gas-phase dissociative ionization e⁻ + InCl2(NEtMe) → InCl(NEtMe) + Cl⁺ + 2 e⁻; B2GP-PLYP-D3(BJ)//ωB97X-D3(BJ) (remark: not checked against measurements); thermochemical threshold energy at 0 K: 16.52 eV
amorphous InGaZnO4, Ga atom (bonded to 4 O; 3.39 Å from the defect) at an O vacancy holding two H (charge 0; as two H on metals; the missing O was bonded to 3 In and 1 Zn; nearest metals In at 1.8 Å, Zn at 2.0 Å, In at 2.2 Å, In at 2.6 Å and Ga at 3.5 Å); r2SCAN (remark: not checked against measurements; a learned potential made the glass; includes a lasting rearrangement of the glass; with the core hole its sign may differ); initial-state Ga 1s binding-energy shift (relative to its element's mean in the defect-free film): -0.33 eV; initial-state Ga 1s binding-energy shift (relative to the same atom without the defect): 0.09 eV
the reaction Cu(hfac)(cod)* → Cu(CF3C(O)CC(CF3)O)(cod)* + H* on Cu(111), cod: 1,5-cyclooctadiene, hfac: hexafluoroacetylacetonate; rev-vdW-DF2 (remark: this method missed its lab check; only an estimate, as no saddle converged); activation barrier from the adsorbed reactant: 1.16 eV; energy of the transition state relative to the gas-phase reactant: 0.14 eV
H2PO4⁻-promoted Si–O bond hydrolysis of the SiO2 cluster model Si(OSiH3)2(OH)-OSiH3 in water, 3 added explicit waters, c(etchant) = 1 mol/L, along the associative path; ωB97M-V/SMD//B3LYP-D4 (remark: this method missed its lab check); electronic energy of the reactant complex relative to the separated reactants: -43.2 kJ/mol; electronic energy of the first transition state relative to the separated reactants (Si-O forms): -11.9 kJ/mol; electronic energy of the first intermediate relative to the separated reactants (adduct): -19.9 kJ/mol; electronic energy of the second transition state relative to the separated reactants (H transfer): -10.8 kJ/mol; electronic energy of the second intermediate relative to the separated reactants (adduct): -20.3 kJ/mol; electronic energy of the third transition state relative to the separated reactants (H transfer): -11.2 kJ/mol
the reaction AlH(Me-amd)* → AlH* + Me-amd* on Al-terminated θ-CuAl2(001), Me-amd: N,N'-dimethylacetamidinate; r2SCAN+rVV10//rev-vdW-DF2 (remark: the same calculation in rev-vdW-DF2 missed its lab check); activation barrier from the adsorbed reactant: 0.54 eV
YPtAl in Pnma, #62, structure optimized with r2SCAN, axes chosen so that c > a > b; HSE06; product ρλ of resistivity and mean free path (constant mean free path, along a): 17.6 ×10⁻¹⁶ Ω m²; product ρλ of resistivity and mean free path (constant mean free path, along b): 17.2 ×10⁻¹⁶ Ω m²; product ρλ of resistivity and mean free path (constant mean free path, along c): 26.4 ×10⁻¹⁶ Ω m²; product ρλ of resistivity and mean free path (constant mean free path, from the conductivity's mean over directions): 19.6 ×10⁻¹⁶ Ω m²
single gas-phase pair of neutral Na and Au atoms, state: lowest found, energy reference: free atoms; scalar-relativistic PBE0 (remark: not checked against measurements); interaction energy (1.2 Å apart): 44.15 eV; interaction energy (1.3 Å apart): 28.45 eV; interaction energy (1.4 Å apart): 18.13 eV; interaction energy (1.5 Å apart): 11.36 eV; interaction energy (1.6 Å apart): 6.858 eV; interaction energy (1.8 Å apart): 1.746 eV
gaseous TeH(OSiMe3), name: hydrido(trimethylsiloxo)tellurium; binary-encounter-Bethe (BEB) theory on Hartree-Fock orbitals with an ωB97M-V threshold (remark: not checked against measurements); total electron-impact ionization cross section at 10 eV: 0.499 Å²; total electron-impact ionization cross section at 12 eV: 1.18 Å²; total electron-impact ionization cross section at 15 eV: 2.89 Å²; total electron-impact ionization cross section at 20 eV: 7.10 Å²; total electron-impact ionization cross section at 30 eV: 12.9 Å²; total electron-impact ionization cross section at 50 eV: 17.3 Å²
isolated slab with 8 metal-atom layers built from bulk P42/nmc ZrO2 in the (112) orientation, clean slab, indexed to a 3.6 × 3.6 × 5.2 Å bulk cell; r2SCAN+rVV10 (remark: not checked against measurements; it may have no barrier to the lower form; only metastable); mean cation Bader charge in cation layer 1 (counted from the surface, mean of both faces): 2.60 e; mean cation Bader charge in cation layer 2 (counted from the surface, mean of both faces): 2.68 e; mean cation Bader charge in cation layer 3 (counted from the surface, mean of both faces): 2.69 e; mean cation Bader charge in cation layer 4 (counted from the surface, mean of both faces): 2.69 e
amorphous SiO2 with 4.1 Si-CH3 per nm², O atom (in C2H4O2; bonded to H and C; donating an H bond to O) of reacted acetic acid (turned into C3H7O2 (with CH3 from the slab, on Si)), coverage 0.69 per nm²; HSE06 ΔSCF on r2SCAN+rVV10 geometries (remark: not checked against measurements; one small patch, and a learned potential made the glass; other products may be lower); core-level O 1s binding-energy shift (relative to O bonded to H and C in gaseous AcOH): -2.95 eV
clean W(110) surface, reaction SiMe3(OMe) → C4H11OSi* + H* (by C-H scission; SiMe3(OMe) = methoxytrimethylsilane), cell footprint 1.13 nm², gas pressure set to 10 Pa; transition-state theory on rev-vdW-DF2//r2SCAN+rVV10 (remark: this method missed its lab check on sticking probabilities; assumes that the H is carried off); log10 of the net rate per site in s⁻¹, ignoring competing reactions (150 °C): 4.3; log10 of the net rate per site in s⁻¹, ignoring competing reactions (250 °C): 3.6; log10 of the net rate per site in s⁻¹, ignoring competing reactions (350 °C): 2.8; log10 of the net rate per site in s⁻¹, ignoring competing reactions (450 °C): 2.2
CuAu-type InGaAs2, migration of the Be interstitial, an ordered alloy, path: the lowest for long-range travel within one plane, charge +2; r2SCAN (remark: not checked against measurements); migration barrier: 0.96 eV
thiophene adsorbed on bare Si(100), with buckled dimers (p(2×2)), molecular adsorption, coverage 0.85 nm⁻²; r2SCAN+rVV10 (remark: some Bader basins are ill defined); net Bader charge on the adsorbate: -2.41 e
Sn replacing Ga, plus added H, near the interface of an amorphous Al2O3 layer on amorphous InGaZnO4, z = 0.6 Å into amorphous InGaZnO4, with z = 0 at interface 1; HSE06 (remark: one site in one model); net spin moment (charge state +1): 1 μB; largest Hirshfeld spin of one atom, on Sn (charge state +1): 0.46 μB
In-Ga-Zn oxide (amorphous, 1:3:2 metal atomic ratio), O atom (bonded to 1 In and 3 Zn; 2.67 Å from the defect) at interstitial H (charge -1; as H on metal; nearest metals Zn at 1.8 Å, In at 1.9 Å, Ga at 2.7 Å, In at 3.2 Å and Ga at 3.2 Å); LAK on r2SCAN geometries (remark: such values missed their lab check; a learned potential made the glass; usually not the lowest form at this charge); quadrupole coupling C_Q of ¹⁷O: -2.25 MHz
amorphous Ta2O5 with 4.7 OH per nm², reaction C5H7O2* + H2O → Hacac + OH* at a full inhibitor layer of acetylacetone (enol) (bound by Hacac + OH* → C5H7O2* + H2O; 3.1 per nm²), 1.27 nm² cell; HSE06-D3(BJ)//r2SCAN+rVV10 (remark: r2SCAN+rVV10 missed its lab check on layers' densities and losses; one patch of a glass that a learned potential made; the slab has a lower form; the top comes before the co-reactant splits); activation barrier (from the adsorbed state): 0.50 eV; transition-state energy (relative to the separated reactants): -0.02 eV
In-Ga-Zn oxide (amorphous, 2:3:1 metal atomic ratio), O atom (bonded to 2 In, 1 Ga and 1 Zn; 3.70 Å from the defect) at an O vacancy (charge 0; the missing O was bonded to 1 In, 1 Ga and 1 Zn; nearest metals Ga at 1.4 Å, Zn at 2.0 Å, In at 2.0 Å, In at 3.3 Å and Zn at 3.4 Å); HSE06 on r2SCAN geometries (remark: such values missed their lab check; a learned potential made the glass); quadrupole coupling C_Q of ¹⁷O: -3.58 MHz
gas-phase dissociative electron attachment e⁻ + WF5(NEt2) → WF5 + NEt2⁻; PBE0-D3(BJ)//ωB97X-D3(BJ) (remark: not checked against measurements); thermochemical threshold energy at 0 K: 2.48 eV
HZO (HfZrO4) in Pc, #7, v_Zr, total magnetic moment 0 μB for q = -2 and 1 μB for q = -3, metastable configuration at q = -2; HISS (remark: one charge is never the lowest (negative U)); mass-weighted displacement ΔQ between the charge states (-2/-3): 6.81 amu^½ Å; largest displacement of an atom between the charge states (-2/-3): 0.99 Å
CH3CH(CH)NC(CH3)NCH(CH2)CH3 adsorbed on Co(0001); r2SCAN+rVV10//rev-vdW-DF2 (remark: the same calculation in rev-vdW-DF2 missed its lab check; its magnetic state may differ from rev-vdW-DF2's); formation energy (against CH4(g), NH3(g) and H2(g)): 7.63 eV
In-Ga-Zn oxide (amorphous, 1:1:2 metal atomic ratio), In atom (neighbours O at 2.05, 2.07, 2.07 and 2.11 Å; nearest metal Zn at 2.94 Å; 3.15 Å from the defect) at interstitial H (charge 0; as H on metal; nearest metals Zn at 1.8 Å, Ga at 2.7 Å, Zn at 2.9 Å, In at 2.9 Å and In at 3.2 Å); r2SCAN (remark: a learned potential made the glass; the structure isn't a minimum in HSE06; this method's Ga and In couplings were 30 to 70% too small in two measured radicals; the isotropic part lacks core polarization; this form is never the stable one in HSE06); isotropic ¹¹⁵In hyperfine coupling: -22.0 MHz; principal ¹¹⁵In hyperfine value (smallest in size): -21.2 MHz; principal ¹¹⁵In hyperfine value (middle in size): -21.7 MHz; principal ¹¹⁵In hyperfine value (largest in size): -23.1 MHz
gaseous Co(PF3)2⁺, triplet, cation of: bis(trifluorophosphine)cobalt; ωB97X-D3(BJ); Co-P distance (center to ligand): 2.278 Å; P-Co-P angle: 179 degrees
an isolated pair of neutral He and Ba atoms, lowest electronic state found, relative to the separate atoms; scalar-relativistic MP2 (remark: not checked against measurements); interaction energy (3.75 Å apart): 0.065 eV; interaction energy (4 Å apart): 0.040 eV
a-In2O3:O_i, where at net charge 0 the defect is a peroxide dumbbell, its two O ends bound to In at 2.17/2.46/2.46 Å and 2.12/2.22 Å respectively; DD-PBE0 (remark: a learned potential made the glass; not checked against measurements, and a related check on crystals missed; one site in one model; includes a lasting rearrangement of the glass); transition level below conduction band (0/-2): 0.63 eV; transition level above valence band (0/-2): 2.03 eV